A Ga atom (neighbours O at 1.82, 1.86 and 1.90 Å; H at 1.60 Å; nearest metal In at 3.17 Å; 1.6 Å from the defect) at an O vacancy holding one H (charge 0; as H on metal; the missing O was bonded to 1 In, 1 Ga and 1 Zn; nearest metals Ga at 1.8 Å, In at 2.0 Å, Zn at 2.5 Å, Zn at 2.8 Å and Ga at 3.6 Å) in InGaZnO₄ (amorphous) was studied in HSE06 on r2SCAN geometries (remark: not checked against measurements; a learned potential made the glass; it may ionize in a larger cell; this method's Ga and In couplings were 30 to 70% too small in two measured radicals; the isotropic part lacks core polarization; this form is never the stable one in HSE06), where its a_iso for ⁶⁹Ga equals -78.0 MHz, its smallest-magnitude principal value of the ⁶⁹Ga hyperfine tensor equals -64.0 MHz, its ⁶⁹Ga HFC tensor principal value of intermediate magnitude equals -83.0 MHz and its largest-magnitude principal value of the ⁶⁹Ga hyperfine tensor equals -88.0 MHz.
Within r²SCAN, a Ga atom (neighbours O at 1.84, 1.85, 1.88 and 1.88 Å; nearest metal Ga at 2.97 Å; 4.73 Å from the defect) at an O vacancy (charge +1; the missing O was bonded to 2 Ga and 1 Zn; nearest metals Ga at 1.9 Å, Ga at 2.0 Å, Zn at 2.5 Å, Ga at 3.0 Å and Ga at 3.2 Å) in a-Ga-Zn-O (cation ratio Ga:Zn = 5:1) (remark: not checked against measurements; a learned potential made the glass; this method's Ga and In couplings were 30 to 70% too small in two measured radicals; the isotropic part lacks core polarization; this form is never the stable one in HSE06) is found to have an a_iso for ⁶⁹Ga of 73.3 MHz, a smallest-magnitude principal value of the ⁶⁹Ga hyperfine tensor of 70.1 MHz, a ⁶⁹Ga HFC tensor principal value of intermediate magnitude of 70.8 MHz and a largest-magnitude principal value of the ⁶⁹Ga hyperfine tensor of 79.1 MHz.
A Ga atom (neighbours O at 1.86, 1.88, 1.91, 1.99 and 2.06 Å; nearest metal Ga at 2.95 Å; 4.65 Å from the defect) at an O vacancy (charge +1; the missing O was bonded to 3 Ga; nearest metals Ga at 1.7 Å, Ga at 2.0 Å, Ga at 2.3 Å, Ga at 3.3 Å and Ga at 3.3 Å) in Ga₂O₃ (amorphous) was studied in LAK on r2SCAN geometries (remark: not checked against measurements; a learned potential made the glass; the isotropic part lacks core polarization; this form is never the stable one in HSE06), where its a_iso for ⁶⁹Ga equals 60.2 MHz, its smallest-magnitude principal value of the ⁶⁹Ga hyperfine tensor equals 57.6 MHz, its ⁶⁹Ga HFC tensor principal value of intermediate magnitude equals 57.8 MHz and its largest-magnitude principal value of the ⁶⁹Ga hyperfine tensor equals 65.1 MHz.